Calculated properties

gaseous WClF4 | ωB97M-V//ωB97X-D3(BJ) | ground-state spin multiplicity 2
alpha-quartz silicon dioxide, complex formed by a vacant Si site and Si-site Zr, total spin moment of 0 μB in the -2 charge state and 1 μB in the -3 charge state, with a metastable structure in the -2 charge state | DD-r2SCAN (remark: it has rearranged away from the named sites; the same atoms are lower as another defect; one charge is never the lowest (negative U); an unsure charge correction) | mass-weighted displacement ΔQ between the charge states (-2/-3) 10.74 amu^½ Å | largest displacement of an atom between the charge states (-2/-3) 1.10 Å
gaseous AlHPh, name: hydrido(phenyl)aluminium | binary-encounter-Bethe (BEB) theory on G0W0 levels//ωB97X-D3(BJ) (remark: not checked against measurements) | electron energy at the peak of the ionization cross section 65 eV
OH/4H-SiC(0001) (1 ML, Si on-top sites), band of the torsion of OH bonded to Si (mixed with the motion of the slab's own bonds; 3 modes per cell) at the reacting site before the step O-H* + HfCl4 → O-HfCl3* + HCl, 1.0 nm² surface cell | r2SCAN+rVV10 (remark: an idealized termination; less sure, as it couples to atoms that were held) | harmonic wavenumber of the band's lowest mode 613 cm-1 | harmonic wavenumber of the band's highest mode 632 cm-1
Rh(hfac)(CO)2 adsorbed on Rh(111) precovered with 5.7 NH per nm², 1.57 nm² cell, hfac: hexafluoroacetylacetonate | rev-vdW-DF2 | shortest bond from adsorbate Rh to surface Rh 2.65 Å | shortest bond from adsorbate C to surface Rh 1.93 Å | Rh-C bond length within the adsorbate 2.01 Å | longest C-O bond length within the adsorbate 1.26 Å | longest Rh-O bond length within the adsorbate 2.12 Å | longest C-C bond length within the adsorbate 1.55 Å
ordered AlSb0.75As0.25 (space group No. 215), Al-site Ni, ordered alloy | HSE06 hybrid DFT (remark: this method missed its lab check) | highest stable charge 0.00 e
rearranged form of amorphous Al2O3 with F, one impact of a neutral 15 eV Ar atom, incident along the normal, aimed at a point 0.1 Å from the highest Al atom, on a line that passes 0.84 Å from F 1.3 Å above the top and 0.10 Å from Al at the top, slab at 0 K, at the moment of the greatest force on the projectile | r2SCAN molecular dynamics (remark: one trajectory, not a mean; a learned potential made the glass) | force on the projectile 14.4 eV/Å | distance from the projectile to the nearest F atom 1.78 Å | depth of the projectile (below the host's highest atom, negative above it) -2.66 Å | kinetic energy of the projectile 9.09 eV
amorphous InGaZnO_x (In/Ga/Zn molar ratio 4/1/1), Zn atom (bonded to 5 O; 3.37 Å from the defect) at interstitial H (charge +1; as a hydroxyl; nearest metals Zn at 2.5 Å, In at 2.6 Å, In at 2.6 Å, In at 3.3 Å and Zn at 3.4 Å) | r2SCAN meta-GGA (remark: such values missed their lab check; a learned potential made the glass; the sign means little, as η is near 1) | quadrupole coupling C_Q of ⁶⁷Zn 6.3 MHz | field-gradient asymmetry η 0.97